According to PBEsol+DMFT, orthorhombic CaTi2O4 [Cmcm, orthorhombic] has a largest local d moment surviving at long times in the paramagnet of 0.232 μB and a largest instantaneous d-shell magnetic moment of 1.335 μB. According to HSE, cubic WMn2Ga(110) [Fm-3m, cubic] (6.2 Å thick film) (remark: doubtful) has a work function Φ of 4.8 eV.